DFT results

| compound | symmetry | system | functional | result | observed |
|---|---|---|---|---|---|
| ScAgSe₂ | No. 164 | silver-site mercury (Hg_{Ag}), sublattice concentration 1/9 | r2SCAN meta-GGA | unit-cell parameter a 3.911 Å; c lattice constant 6.660 Å; average of the 6 shortest interatomic distances from the doping site 2.944 Å; relative change in volume per atom 1.130 % | - |
| Sc₂Pd₂Sn | No. 127 | tin-site gallium (Ga_{Sn}), sublattice concentration 1/6 | r2SCAN meta-GGA | unit-cell parameter a 7.465 Å; c lattice constant 3.375 Å; average of the 14 shortest interatomic distances from the doping site 3.133 Å; relative change in volume per atom -0.905 % | - |
| strontium gallate | No. 40 | oxygen-site nitrogen (N_{O}) (site 1 of 3), sublattice concentration 1/24 | r2SCAN meta-GGA | unit-cell parameter a 8.600 Å; length of lattice vector b 8.997 Å; c lattice constant 5.338 Å; average of the 2 shortest interatomic distances from the doping site 1.883 Å; relative change in volume per atom 0.673 % | - |
| Nb₂ZnAl₃ | No. 194 | - | r2SCAN meta-GGA | unit-cell parameter a 5.135 Å; c lattice constant 8.109 Å; density 5.958 g cm⁻³; mean nearest-neighbor separation 2.652 Å; minimum nearest-neighbour distance 2.497 Å | - |
| ordered Hf₀.₅Ti₀.₅Zn | No. 225 | - | r2SCAN meta-GGA | unit-cell parameter a 6.411 Å | - |
| In2Ge2O7 | Fd-3m | Re substituting for Ge, 1 in 8 | r2SCAN meta-GGA | unit-cell parameter a 9.789 Å; average of the 6 shortest interatomic distances from the doping site 1.989 Å; relative change in volume per atom 1.580 % | - |
| MoMnGaC | No. 164 | gallium-site cadmium (Cd_{Ga}), sublattice concentration 1/8 | GGA-PBEsol | unit-cell parameter a 2.959 Å; c lattice constant 12.77 Å; average of the 12 shortest interatomic distances from the doping site 2.865 Å; relative change in volume per atom 1.516 % | - |
| Cd2OS | Cm | Se substituting for S (site 1 of 2), 25% Se | HSE06 hybrid DFT | unit-cell parameter a 12.93 Å; length of lattice vector b 3.901 Å; c lattice constant 6.657 Å; average of the 4 shortest interatomic distances from the doping site 2.618 Å; relative change in volume per atom 1.460 % | - |
| MgZn₂O₃ | No. 38 | zinc-site manganese (Mn_{Zn}) (site 3 of 4), sublattice concentration 1/8 | r2SCAN+rVV10 | unit-cell parameter a 4.319 Å; length of lattice vector b 3.467 Å; c lattice constant 17.98 Å; average of the 5 shortest interatomic distances from the doping site 2.098 Å; relative change in volume per atom 1.036 % | - |
| In4PAsSb2 | Amm2 | - | r2SCAN meta-GGA | unit-cell parameter a 4.441 Å; length of lattice vector b 8.880 Å; c lattice constant 12.59 Å | - |
| Ca₆Al₂O | No. 12 | oxygen-site nitrogen (N_{O}), sublattice concentration 1/4 | r2SCAN meta-GGA | unit-cell parameter a 11.97 Å; length of lattice vector b 7.082 Å; c lattice constant 7.110 Å; average of the 6 shortest interatomic distances from the doping site 2.375 Å; relative change in volume per atom 0.828 % | - |
| InGa₅Sb₆ | No. 115 | gallium-site mercury (Hg_{Ga}) (site 3 of 3), sublattice concentration 1/10 | r2SCAN meta-GGA | unit-cell parameter a 4.386 Å; c lattice constant 18.84 Å; average of the 4 shortest interatomic distances from the doping site 2.770 Å; relative change in volume per atom 1.215 % | - |
| ScCo₄Au | No. 216 | gold-site zinc (Zn_{Au}), sublattice concentration 1/4 | r2SCAN meta-GGA | unit-cell parameter a 6.819 Å; average of the 16 shortest interatomic distances from the doping site 2.845 Å; relative change in volume per atom -0.766 % | - |
| Zr₃C₂S | No. 194 | - | r2SCAN meta-GGA | unit-cell parameter a 3.411 Å; c lattice constant 17.55 Å | - |
| Na2MoO4 | Fddd | Cr substituting for Mo, 1 in 4 | r2SCAN meta-GGA | unit-cell parameter a 6.330 Å; length of lattice vector b 10.23 Å; c lattice constant 12.62 Å; average of the 4 shortest interatomic distances from the doping site 1.643 Å; relative change in volume per atom -2.244 % | - |
| M-type GdTaO4 | C2/c | Pt substituting for Ta, 1 in 4 | GGA-PBEsol | unit-cell parameter a 6.932 Å; length of lattice vector b 10.94 Å; c lattice constant 5.059 Å; average of the 4 shortest interatomic distances from the doping site 1.950 Å; relative change in volume per atom -0.168 % | - |
| ZrTi₂Sn₂S₁₀ | - | sulfur-site bismuth (Bi_{S}) (next to 3 Ti) in a sheet, sublattice concentration 1/30 | r2SCAN meta-GGA | unit-cell parameter a 3.589 Å; length of lattice vector b 31.57 Å; thickness between the outermost atoms 3.682 Å; areal strain based on area per atom 0.964 % | - |
| BaCu2Si | Pmmn | - | r2SCAN meta-GGA | unit-cell parameter a 4.190 Å; length of lattice vector b 6.627 Å; c lattice constant 6.083 Å; density 5.752 g cm⁻³; mean nearest-neighbor separation 2.613 Å; minimum nearest-neighbour distance 2.426 Å | - |
| fergusonite yttrium niobate | No. 15 | niobium-site barium (Ba_{Nb}), sublattice concentration 1/4 | GGA-PBEsol | unit-cell parameter a 7.398 Å; length of lattice vector b 11.21 Å; c lattice constant 5.321 Å; average of the 4 shortest interatomic distances from the doping site 2.514 Å; relative change in volume per atom 7.246 % | - |
| ilmenite-type calcium tin oxide | - | calcium-site barium (Ba_{Ca}), sublattice concentration 1/6 | HSE06 hybrid DFT | unit-cell parameter a 5.536 Å; c lattice constant 15.61 Å; average of the 6 shortest interatomic distances from the doping site 2.656 Å; relative change in volume per atom 3.005 % | - |
| PdF₅ | No. 15 | - | rev-vdW-DF2 | unit-cell parameter a 9.304 Å; length of lattice vector b 4.848 Å; c lattice constant 7.079 Å; density 4.492 g cm⁻³; mean nearest-neighbor separation 1.897 Å; conventional unit-cell parameter β 111.2 ° | - |
| InGa₅Te₃Se₃ | - | isolated sheet | r2SCAN meta-GGA | unit-cell parameter a 3.979 Å; length of lattice vector b 23.48 Å; thickness between the outermost atoms 5.493 Å | - |
| α-molybdenum diboride | No. 191 | - | r2SCAN meta-GGA | unit-cell parameter a 3.019 Å; c lattice constant 3.328 Å | a = 3.05, c = 3.113 Å (AlB2 type, high-temperature form) |
| TiAgCuAl | P4mm | - | r2SCAN meta-GGA | unit-cell parameter a 2.851 Å; c lattice constant 7.400 Å; density 6.798 g cm⁻³; mean nearest-neighbor separation 2.645 Å; minimum nearest-neighbour distance 2.538 Å | - |
| InGa3As4 | I-42m | - | r2SCAN meta-GGA | unit-cell parameter a 5.785 Å; c lattice constant 11.52 Å | - |
| BaCu | R-3m | - | r2SCAN meta-GGA | unit-cell parameter a 4.453 Å; c lattice constant 25.05 Å | - |
| CaLa₄Te₅ | No. 139 | - | r2SCAN meta-GGA | unit-cell parameter a 4.572 Å; c lattice constant 32.44 Å | - |
| LaPtPdIn | P-6m2 | - | r2SCAN meta-GGA | unit-cell parameter a 4.644 Å; c lattice constant 9.461 Å | - |
| V₄AlSe₈ | No. 216 | - | r2SCAN meta-GGA | unit-cell parameter a 10.20 Å | - |
| CuMnFe₄O₈ | No. 216 | - | r2SCAN meta-GGA | unit-cell parameter a 8.468 Å | - |
| CaRuO₄ | No. 80 | - | r2SCAN meta-GGA | unit-cell parameter a 5.196 Å; c lattice constant 11.45 Å | - |
| CuSn₂S₄ | No. 141 | copper-site zinc (Zn_{Cu}), sublattice concentration 1/4 | GGA-PBEsol | unit-cell parameter a 7.503 Å; c lattice constant 10.54 Å; average of the 4 shortest interatomic distances from the doping site 2.325 Å; relative change in volume per atom 1.733 % | - |